DFT results

With DFT-PBEsol, we obtain for B20 NiSi [P2<sub>1</sub>3, #198] (+2.4% [111] uniaxial strain, lateral dimensions fixed) a wavenumber of the lowest-lying optical phonon at the Brillouin zone centre (negative if imaginary) of 109.3 cm^-1.
Calculations on Cd<sub>3</sub>Be<sub>3</sub>Se<sub>5</sub>Te [P3m1, #156] with PET-MAD-S 1.6 (machine-learned potential) yield a V/N of 23.7 Å³ per atom.
With DFT-r2SCAN, we obtain for CuAl<sub>2</sub>Se<sub>3</sub>I [Cm, #8] a length of lattice vector a of 13.19 Å, a b-axis lattice constant of 3.898 Å, a c-axis length of 7.006 Å, a crystallographic density D<sub>x</sub> of 4.497 g/cm³, an average nearest-neighbor distance ⟨d<sub>NN</sub>⟩ of 2.420 Å and an interaxial angle β in the conventional cell of 99.29 deg.
With PET-OMat-S (machine-learned potential), we obtain for Rb3K3Te2SSe3 [R3] a transverse sound velocity v<sub>t</sub> of the polycrystalline aggregate of 1.413 km s⁻¹ and a θ<sub>D</sub> from elastic constants of 136.7 K.